DFT results

We ran PBE on FeTaS4 (Cmmm) (+0.5% biaxial strain in the (001) plane) and found that its N(E) within ~0.4 eV of E_F is 0.637 states/eV per atom, its maximum site-projected spin moment is 1.372 Bohr magnetons, its E(ε) − E(0) is 0.397 meV atom⁻¹ and its direction-averaged in-plane stress σ_ip (positive for tension) is 0.770 GPa.
When titanium nickelide (Pmma) (under 9 GPa pressure) is calculated with PBEsol, the N(E) within ~0.4 eV of E_F is 1.020 states/eV per atom.
We ran PBEsol on LiGaTe2 (P4/mmm) and found that its N(E) within ~0.4 eV of E_F is 0.379 states/eV per atom.
When WV3O8 (Pmmm) is calculated with PBE, the N(E) within ~0.4 eV of E_F is 0.512 states/eV per atom, the spin polarization near E_F is 72.10 % and the maximum site-projected spin moment is 1.553 Bohr magnetons.
We ran WC on Ni3Au4 (Cm) (spin-restricted) and found that its N(E) within ~0.4 eV of E_F is 1.371 states/eV per atom and its energy with respect to the ferromagnetically initialized state is 11.62 meV per Ni atom.
When RuCo3Si8 (C2/m) (under 20 GPa pressure) is calculated with PBE, the N(E) within ~0.4 eV of E_F is 0.369 states/eV per atom.
When BaCo2AsPO8 (R3) ((0001) in-plane biaxial strain of -3%) is calculated with PBE (remark: doubtful), the N(E) within ~0.4 eV of E_F is 0.293 states/eV per atom and the spin polarization near E_F is -99.18 %.
We ran PBEsol on Ti5VO10 (Amm2) and found that its N(E) within ~0.4 eV of E_F is 0.585 states/eV per atom and its spin polarization near E_F is 51.55 %.
When Co5N8 (F-43m) (fixed Co5O8 cell) is calculated with optB88-vdW, the N(E) within ~0.4 eV of E_F is 0.641 states/eV per atom, the spin polarization near E_F is 1.18 % and the maximum site-projected spin moment is 0.172 Bohr magnetons.
We ran WC on Ru5Mo (P-3m1) (on the lattice of Ru5Co) and found that its N(E) within ~0.4 eV of E_F is 0.841 states/eV per atom.
When WMo3Te8 (Pm) (+1% uniaxial strain along [010]) is calculated with PBE+D3(BJ), the N(E) within ~0.4 eV of E_F is 0.346 states/eV per atom, the E(ε) − E(0) is 0.771 meV atom⁻¹ and the σ_uniaxial (tensile > 0) is 1.056 GPa.
When MnCoPt6 (P4mm) is calculated with vdW-DF-cx, the N(E) within ~0.4 eV of E_F is 1.144 states/eV per atom and the maximum site-projected spin moment is 3.755 Bohr magnetons.